Calculated properties

reaction MoH2Cp2* → MoH2(Cp)* + (Cp)* on Mo(321) precovered with 6.6 CO per nm², slab area 1.67 × 10⁻¹⁴ cm² per cell
functional: optB88-vdW//rev-vdW-DF2
remark: the same calculation in rev-vdW-DF2 missed its lab check on clean surfaces' barriers; an adsorbate's ring lies on the surface, and has nearly left its metal; the barrier may be too high, as the path starts above the reactants' lowest state
activation barrier from the adsorbed reactant: 0.53 eV

MoOCl4* → MoOCl3* + Cl* step on Si-terminated Mo3Si(110) at a N(CH3)2 precoverage of 3.0 nm⁻², slab area 1.35 × 10⁻¹⁴ cm² per cell
functional: RPBE//rev-vdW-DF2
remark: the layer rearranges into a higher form than its reference, and a lower one may exist
activation barrier from the adsorbed reactant: 0.39 eV
energy of the transition state relative to the gas-phase reactant: -0.42 eV
energy of the transition state less that on the clean surface, both relative to the gas: 1.20 eV

elementary step Ir(CO)* + * → Ir* + CO* on Ir(100)
functional: RPBE//rev-vdW-DF2
activation barrier from the adsorbed reactant: 0.63 eV

dissociation of adsorbed CH2CHC into adsorbed CHCHC and H on Rh(100)
functional: rev-vdW-DF2
remark: this method missed its lab check
activation barrier from the adsorbed reactant: 0.73 eV

loss of one H atom from adsorbed CHCHCHCHCH to the Al/Ru-terminated RuAl(110) surface, leaving CHCHCHCHC* and H*
functional: rev-vdW-DF2
remark: this method missed its lab check
activation barrier from the adsorbed reactant: 0.11 eV

reaction Ru(CH2CHCH2)2(cod)* → Ru(CH2CHCH2)(CH2CHCH)(cod)* + H* on Ru(0001) precovered with 1.9 CH2CHCH2 per nm², 1.59 nm² cell, cod: 1,5-cyclooctadiene
functional: rev-vdW-DF2
remark: this method missed its lab check on clean surfaces' barriers
activation barrier from the adsorbed reactant: 0.19 eV
energy of the transition state less that on the clean surface, both relative to the gas: 0.17 eV

the reaction Al(CH3CH(CH2)CH3)2I* → Al(CH3CH(CH2)CH3)I* + CH3CH(CH2)CH3* on Al/Cu-terminated θ-CuAl2(101)
functional: optB88-vdW//rev-vdW-DF2
remark: the same calculation in rev-vdW-DF2 missed its lab check
activation barrier from the adsorbed reactant: 0.24 eV
energy of the transition state relative to the gas-phase reactant: -1.35 eV

reaction AlH(iPr-amd)* → AlH* + iPr-amd* on Co(0001), iPr-amd: N,N'-diisopropylacetamidinate
functional: RPBE//rev-vdW-DF2
activation barrier from the adsorbed reactant: 0.65 eV